Simulation summary

* amorphous InGaZnO4 cooled from the melt at 270 K/ps, O atom (bonded to 3 Ga; 3.39 Å from the defect) at interstitial H (charge -1; as H on metal; nearest metals Zn at 1.7 Å, In at 1.9 Å, Ga at 2.9 Å, In at 3.1 Å and Ga at 3.5 Å): HSE06 on r2SCAN geometries (remark: such values missed their lab check; a learned potential made the glass; usually not the lowest form at this charge; includes a lasting rearrangement of the glass) ¹⁷O quadrupolar coupling constant C_Q 5.68 MHz